DFT results

According to PET-MAD-S 1.6 (machine-learned potential), Mg4Pd3Zn [R-3m] has a Voigt–Reuss–Hill shear modulus of 28.10 GPa, a Young's modulus (Voigt–Reuss–Hill average) of 75.61 GPa, an elastic constant C11 of 143.4 GPa, an elastic constant C12 of 61.02 GPa, an elastic constant C13 of 40.77 GPa and an elastic constant C33 of 161.5 GPa. According to PET-OMat-S (machine-learned potential), Ni5Ag4 [I4/mmm] has a Voigt–Reuss–Hill shear modulus of 45.43 GPa, a Young's modulus (Voigt–Reuss–Hill average) of 122.0 GPa, an elastic constant C11 of 210.4 GPa, an elastic constant C12 of 70.60 GPa, an elastic constant C13 of 108.6 GPa and an elastic constant C33 of 171.7 GPa. At the PET-OMat-S (machine-learned potential) level, LaCr2SiGeC [P4mm] shows a Voigt–Reuss–Hill shear modulus of 99.34 GPa, a Young's modulus (Voigt–Reuss–Hill average) of 236.8 GPa, an elastic constant C11 of 287.5 GPa, an elastic constant C12 of 86.94 GPa, an elastic constant C13 of 52.30 GPa and an elastic constant C33 of 213.7 GPa. According to SevenNet-l3i5 (machine-learned potential), PdRu [P-3m1] has a Voigt–Reuss–Hill shear modulus of 59.40 GPa, a Young's modulus (Voigt–Reuss–Hill average) of 163.4 GPa, an elastic constant C11 of 311.3 GPa, an elastic constant C12 of 183.6 GPa, an elastic constant C13 of 163.2 GPa and an elastic constant C33 of 326.4 GPa. According to PET-OMat-S (machine-learned potential), MoPt4Ni3 [I4/mmm] has a Voigt–Reuss–Hill shear modulus of 89.77 GPa, a Young's modulus (Voigt–Reuss–Hill average) of 237.8 GPa, an elastic constant C11 of 312.6 GPa, an elastic constant C12 of 195.9 GPa, an elastic constant C13 of 180.8 GPa and an elastic constant C33 of 297.3 GPa. According to PET-OMat-S (machine-learned potential), La4Zr3TiBi2Sb2 [C2] has a Voigt–Reuss–Hill shear modulus of 29.10 GPa, a Young's modulus (Voigt–Reuss–Hill average) of 76.09 GPa, a Poisson's ratio νH in the Hill approximation of 0.307, a polycrystalline longitudinal sound velocity of 3.737 km s⁻¹, a vt (polycrystal) of 1.971 km s⁻¹ and a θD^el of 215.0 K. According to SevenNet-0 (machine-learned potential), VFeIr2 [Pmmm] has a Voigt–Reuss–Hill shear modulus of 57.30 GPa, a Young's modulus (Voigt–Reuss–Hill average) of 159.1 GPa, a Poisson's ratio νH in the Hill approximation of 0.389, a polycrystalline longitudinal sound velocity of 4.577 km s⁻¹, a vt (polycrystal) of 1.954 km s⁻¹ and a θD^el of 275.5 K. According to PET-OMAD-S+D3(BJ) (machine-learned potential), Ag2ZnGeSSe3 [Cm] has a Voigt–Reuss–Hill shear modulus of 17.36 GPa, a Young's modulus (Voigt–Reuss–Hill average) of 47.84 GPa, a Poisson's ratio νH in the Hill approximation of 0.378, a polycrystalline longitudinal sound velocity of 3.930 km s⁻¹, a vt (polycrystal) of 1.739 km s⁻¹ and a θD^el of 206.9 K. At the MACE-MPA-0 (machine-learned potential) level, HfNi6Al [Amm2] shows a Voigt–Reuss–Hill shear modulus of 83.65 GPa, a Young's modulus (Voigt–Reuss–Hill average) of 216.2 GPa, a Poisson's ratio νH in the Hill approximation of 0.292, a polycrystalline longitudinal sound velocity of 5.475 km s⁻¹, a vt (polycrystal) of 2.966 km s⁻¹ and a θD^el of 428.4 K. At the PBEsol level, RbCl [Fm-3m] (on the lattice of KCl) shows a Voigt–Reuss–Hill shear modulus of 9.95 GPa, a Young's modulus (Voigt–Reuss–Hill average) of 27.09 GPa, an elastic constant C11 of 79.06 GPa, an elastic constant C12 of 9.15 GPa and an elastic constant C44 of 2.71 GPa. When unstrained RbCl (Fm-3m) is measured, the Young's modulus is 19 GPa (polycrystal, 298 K) and the C11 is 36.1 GPa (single crystal, 300 K). When unstrained RbCl (cubic, Fm-3m) is measured, the shear modulus is 7.5 GPa (polycrystal, 293 K), the C12 is 6.12 GPa (single crystal, 300 K) and the C44 is 4.68 GPa (single crystal, 300 K). According to MACE-MPA-0 (machine-learned potential), ZnIn2GeO6 [P-6m2] has a Voigt–Reuss–Hill shear modulus of 40.00 GPa, a Young's modulus (Voigt–Reuss–Hill average) of 107.4 GPa, an elastic constant C11 of 213.4 GPa, an elastic constant C12 of 140.7 GPa, an elastic constant C13 of 92.48 GPa and an elastic constant C33 of 97.11 GPa. According to PET-OMat-S+D3(BJ) (machine-learned potential), Ga5NPAs3 [Cm] has a Voigt–Reuss–Hill shear modulus of 49.51 GPa, a Young's modulus (Voigt–Reuss–Hill average) of 123.1 GPa, a Poisson's ratio νH in the Hill approximation of 0.243, an empirical Vickers hardness estimate of 7.476 GPa, a polycrystalline longitudinal sound velocity of 5.276 km s⁻¹ and a vt (polycrystal) of 3.073 km s⁻¹.